Calculations on single-layer CuInP2S6 with the CuInP2S6 structure (in a form that is antipolar, with alternate rows of cells reversed, on the polar form's lattice) with r²SCAN+rVV10 (remark: not checked against measurements) yield an energy relative to the polar phase of -37.4 meV per 10-atom cell.
Calculations on a CuInP2S6-type monolayer of CuInP2Se6 (in a form with the mobile ion in the middle plane, moved towards the other metal, on the polar form's lattice) with r²SCAN+rVV10 (remark: not checked against measurements) yield an energy relative to the polar phase of 93.56 meV per 10-atom cell.